- V3Se4 (C2/m): HSEsol (remark: not the ground state) computed energy band gap 0.00 eV